Computed values

| compound | case | functional | remark | result |
|---|---|---|---|---|
| amorphous indium gallium zinc oxide with an atomic ratio of In:Ga:Zn = 3:1:1 | In atom (bonded to 6 O; 3.91 Å from the defect) at interstitial H (charge -1; as H on metal; nearest metals In at 1.8 Å, Zn at 1.9 Å, Ga at 2.7 Å, In at 2.9 Å and In at 3.3 Å) | r²SCAN | such values missed their lab check, which had only other elements; a learned potential made the glass; usually not the lowest form at this charge | quadrupole coupling C_Q of ¹¹⁵In 293 MHz; field-gradient asymmetry η 0.56 |
| amorphous In-Ga-Zn oxide (In:Ga:Zn = 2:2:1) | In atom (bonded to 6 O; to 5 O without the defect; 2.66 Å from the defect) at interstitial H (charge -1; as a hydroxyl; nearest metals Zn at 2.6 Å, In at 2.7 Å, In at 2.8 Å, In at 3.0 Å and Ga at 3.2 Å) | HSE06 on r2SCAN geometries | such values missed their lab check, which had only other elements; a learned potential made the glass; metals trap two of the electrons, and in HSE06 such forms are almost never as stable as charge +1; includes a lasting rearrangement of the glass | quadrupole coupling C_Q of ¹¹⁵In -167 MHz |
| InGaZnO₄ (amorphous, quench rate = 3 K/ps) | In atom (with a share of the trapped electrons; neighbours O at 2.13, 2.14, 2.16, 2.32 and 2.38 Å; nearest metal In at 2.95 Å; 2.51 Å from the defect) at interstitial H (charge -1; as a hydroxyl; nearest metals In at 2.5 Å, Zn at 2.6 Å, In at 2.6 Å, Ga at 2.8 Å and Zn at 2.8 Å) | LAK on r2SCAN geometries | such values missed their lab check, which had only other elements; a learned potential made the glass; it may ionize in a larger cell; metals trap two of the electrons, and in HSE06 such forms are almost never as stable as charge +1 | quadrupole coupling C_Q of ¹¹⁵In 268 MHz; field-gradient asymmetry η 0.62 |
| amorphous indium gallium zinc oxide with an atomic ratio of In:Ga:Zn = 2:1:1 | In atom (neighbours O at 2.04, 2.11, 2.13, 2.16, 2.17 and 2.54 Å; nearest metal Zn at 3.16 Å; 3.64 Å from the defect) at an O vacancy (charge +2; the missing O was bonded to 1 In and 2 Ga; nearest metals Ga at 2.3 Å, In at 2.5 Å, Ga at 2.6 Å, In at 3.1 Å and In at 3.6 Å) | HSE06 on r2SCAN geometries | such values missed their lab check, which had only other elements; a learned potential made the glass | quadrupole coupling C_Q of ¹¹⁵In 261 MHz; field-gradient asymmetry η 0.63 |
| amorphous indium gallium zinc oxide with an atomic ratio of In:Ga:Zn = 10:1:1 | In atom (bonded to 6 O; 3.15 Å from the defect) at an O vacancy holding two H (charge 0; as two H on metals; the missing O was bonded to 2 In, 1 Ga and 1 Zn; nearest metals Ga at 2.2 Å, Zn at 2.2 Å, In at 2.2 Å, In at 2.3 Å and In at 3.6 Å) | r²SCAN | such values missed their lab check, which had only other elements; a learned potential made the glass | quadrupole coupling C_Q of ¹¹⁵In -137 MHz; field-gradient asymmetry η 0.85 |
| amorphous indium gallium zinc oxide with an atomic ratio of In:Ga:Zn = 4:2:3 | In atom (bonded to 4 O and 1 H; to 5 O without the defect; 1.84 Å from the defect) at interstitial H (charge -1; as H on metal; nearest metals Ga at 1.8 Å, In at 1.8 Å, Zn at 2.5 Å, In at 2.8 Å and Ga at 2.8 Å) | r²SCAN | such values missed their lab check, which had only other elements; a learned potential made the glass; usually not the lowest form at this charge | quadrupole coupling C_Q of ¹¹⁵In 269 MHz; field-gradient asymmetry η 0.59 |
| amorphous oxide of In and Zn in the atomic ratio 1:1 | In atom (bonded to 5 O; 3.91 Å from the defect) at an O vacancy (charge 0; the missing O was bonded to 4 In; nearest metals In at 1.9 Å, In at 2.1 Å, In at 2.2 Å, In at 2.4 Å and Zn at 3.5 Å) | r²SCAN | such values missed their lab check, which had only other elements; a learned potential made the glass; it may ionize in a larger cell | quadrupole coupling C_Q of ¹¹⁵In 203 MHz; field-gradient asymmetry η 0.22 |
| amorphous indium gallium zinc oxide with an atomic ratio of In:Ga:Zn = 5:1:6 | In atom (bonded to 6 O at 2.04 to 2.57 Å), melt-quench model no. 4, without defects | HSE06 on r2SCAN geometries | such values missed their lab check, which had only other elements; a learned potential made the glass | quadrupole coupling C_Q of ¹¹⁵In -390 MHz |
| amorphous oxide of In and Ga in the atomic ratio 3:1 | In atom (bonded to 6 O; 3.08 Å from the defect) at interstitial H (charge -1; as a hydroxyl; nearest metals In at 2.6 Å, Ga at 2.6 Å, In at 2.8 Å, In at 2.8 Å and In at 3.1 Å) | LAK on r2SCAN geometries | such values missed their lab check, which had only other elements; a learned potential made the glass; it may ionize in a larger cell; metals trap two of the electrons, and in HSE06 such forms are almost never as stable as charge +1; includes a lasting rearrangement of the glass | quadrupole coupling C_Q of ¹¹⁵In 112 MHz |
| amorphous oxide of In and Ga in the atomic ratio 1:1 | In atom (with a share of the trapped electrons; neighbours O at 2.15, 2.24, 2.24, 2.30 and 2.44 Å; nearest metal Ga at 2.68 Å; 2.86 Å from the defect) at interstitial H (charge -1; as a hydroxyl; nearest metals Ga at 2.4 Å, Ga at 2.5 Å, Ga at 2.5 Å, Ga at 2.8 Å and In at 2.9 Å) | HSE06 on r2SCAN geometries | such values missed their lab check, which had only other elements; a learned potential made the glass; it may ionize in a larger cell; metals trap two of the electrons, and in HSE06 such forms are almost never as stable as charge +1; includes a lasting rearrangement of the glass | quadrupole coupling C_Q of ¹¹⁵In -324 MHz; field-gradient asymmetry η 0.71 |
| a-In₂O₃ | In atom (neighbours O at 2.09, 2.23, 2.24, 2.34 and 2.58 Å; H at 1.83 Å; nearest metal In at 3.19 Å; 1.83 Å from the defect) at an O vacancy holding one H (charge -1; as H on metal; the missing O was bonded to 3 In; nearest metals In at 1.4 Å, In at 1.9 Å, In at 2.3 Å, In at 3.1 Å and In at 3.8 Å) | r²SCAN | such values missed their lab check, which had only other elements; a learned potential made the glass; metals trap two of the electrons, and in HSE06 such forms are almost never as stable as charge +1; the sign means little, as η is near 1 | quadrupole coupling C_Q of ¹¹⁵In 321 MHz; field-gradient asymmetry η 0.90 |
| amorphous indium gallium zinc oxide with an atomic ratio of In:Ga:Zn = 1:1:4 | In atom (bonded to 5 O; to 6 O without the defect; 2.42 Å from the defect) at an O vacancy (charge +2; the missing O was bonded to 2 In and 2 Zn; nearest metals Zn at 2.4 Å, In at 2.4 Å, In at 2.4 Å, Zn at 2.9 Å and Zn at 3.4 Å) | HSE06 on r2SCAN geometries | such values missed their lab check, which had only other elements; a learned potential made the glass | quadrupole coupling C_Q of ¹¹⁵In 362 MHz |